| formula | system | theory | remark | result |
|---|---|---|---|---|
| polar o-phase (Pca21) ZrO₂ (101) film with 8 layers of metal ions and vacuum on both sides | c-axis polarization, per 37 Å² cell: 1 extra Cl⁻ on the positive side, 1 extra H⁺ on the negative side | r2SCAN+rVV10 | not checked against measurements | effective coordination number in cation layer 7, counted from the positively polarized surface 6.4; effective coordination number in cation layer 8, counted from the positively polarized surface 5.0 |
| a free-standing (010) film of 7 cation layers cut from polar orthorhombic (Pca21) Hf0.5Zr0.5O2 | polar axis c, Hf and Zr in alternate planes, bare | r2SCAN+rVV10 | not checked against measurements | cation layer 7 effective coordination number (layers numbered from the higher-vacuum-level side) 5.4 |
| polar o-phase (Pca21) HfO₂ (101) film with 8 layers of metal ions and vacuum on both sides | polar axis along c, under +3% biaxial strain, clean surfaces | r2SCAN+rVV10 | not checked against measurements; it may have no barrier to the lower form; only metastable | effective coordination number in cation layer 7, counted from the positively polarized surface 5.6; effective coordination number in cation layer 8, counted from the positively polarized surface 4.6 |